At the hybrid DFT (HSE06) level, C_i in rhombohedral lanthanum aluminate shows a distance from the C atom to its nearest neighbour, O (charge +4) of 1.27 Å, a distance from the C atom to its nearest neighbour, O (charge +2) of 1.42 Å, a distance from the C atom to its nearest neighbour, O (charge 0) of 1.28 Å, a distance from the C atom to its nearest neighbour, O (charge -1) of 1.35 Å and a distance from the C atom to its nearest neighbour, O (charge -2) of 1.43 Å.